crystal & space group & case & theory & remark & calculated electronic band gap [eV] & experiment \\
\hline
AsS2 & C2/m & +1% uniaxial strain along [010] & rev-vdW-DF2 & doubtful: the cell may not be fully relaxed & 0.72 & - \\
LaCoPtSi2 & P4/nmm, #129 & - & HSE03 & - & 0.00 & - \\
Rb2TeBr2Cl2I2 & C2/m, #12 & - & GW (G0W0 from PBEsol) & - & 3.35 & - \\
Sb3Se4 & R-3m, #166 & - & HSE06+D3(BJ) & - & 0.00 & - \\
Ta3Pb & I-42m, #121 & biaxially strained by -4.5% in the (110) plane, cell otherwise fixed & PBEsol & - & 0.00 & unstrained Ta3Pb (Pm-3n): band gap 0 eV (a metal, no gap) \\
Ag2CdSiSeTe3 & Cm & P1 order with 50% unlike pairs & r²SCAN & doubtful: the differences between the cells may be largely numerical noise or rounding & 0.62 & - \\
Na2Sb2SeS3 & R-3m, #166 & - & HSE12 & doubtful: the cell's symmetry or starting geometry may have kept it from a lower structure & 1.60 & - \\
BaCdO2 & P3121 & - & r²SCAN & - & 2.08 & - \\